DFT results

methyl-terminated amorphous SiO2 with residual OH (2.8 Si-CH3 and 1.4 OH per nm²), a model of SiOCH, reaction O-H* + GeCl4 → O-GeCl3* + HCl, 1.45 nm² periodic slab, gas held at 10 Pa
functional: transition-state theory on ωB97M-V//r2SCAN+rVV10
remark: not checked against measurements; one patch of a glass that a learned potential made; the slab may have a lower form
Arrhenius desorption energy E_des of the gaseous product, T = 250 °C: 0.20 eV
decadic logarithm of the rate constant for release of the gaseous product from the surface in s⁻¹ at 250 °C: 12.4